Computed values

Task: estimate the PET-OMat-S (machine-learned potential) result for an atomically thin sheet of Mo3Te5Se (remark: doubtful: the cell and its end members may not have kept one structure).
Answer: energy of mixing from MoTe2 and MoSe2 as such sheets 7.947 meV/atom